r²SCAN predicts that an O atom (bonded to 3 In and 1 Zn at 2.02 to 2.32 Å) in a-InGaZnO (In:Ga:Zn = 4:1:1) (quenched structure 2, no defects) (remark: such values missed their lab check; a learned potential made the glass; the sign means little, as η is near 1) has a quadrupole coupling C_Q of ¹⁷O of 3.04 MHz and a field-gradient asymmetry η of 0.90.

HSE06 on r2SCAN geometries gives an O atom (bonded to 3 In and 1 Zn at 1.99 to 2.38 Å) in am-InGaZnO<sub>4</sub> (quenched structure 6, no defects) (remark: such values missed their lab check; a learned potential made the glass) a quadrupole coupling C_Q of ¹⁷O of -3.17 MHz.

r²SCAN predicts that an O atom (neighbours Zn at 1.96 Å (which has 4 O), Zn at 1.98 Å (4 O), In at 2.17 Å (5 O), In at 2.35 Å (6 O); 2.43 Å from the defect) at interstitial H (charge -1; as H on metal; nearest metals Zn at 1.6 Å, In at 1.9 Å, Zn at 2.4 Å, Zn at 2.7 Å and In at 2.8 Å) in In-Zn-O in the amorphous phase (In:Zn at. ratio 1:1) (remark: such values missed their lab check; a learned potential made the glass; usually not the lowest form at this charge) has a quadrupole coupling C_Q of ¹⁷O of 2.96 MHz and a field-gradient asymmetry η of 0.65.

r²SCAN predicts that an O atom (bonded to 2 In and 1 Ga; 3.08 Å from the defect) at an O vacancy holding one H (charge +1; as H on metal; the missing O was bonded to 1 In and 3 Ga; nearest metals Ga at 1.8 Å, In at 2.0 Å, Ga at 2.5 Å, Ga at 2.7 Å and Ga at 3.0 Å) in In-Ga-O in the amorphous phase (In:Ga at. ratio 1:1) (remark: such values missed their lab check; a learned potential made the glass) has a quadrupole coupling C_Q of ¹⁷O of 6.14 MHz and a field-gradient asymmetry η of 0.44.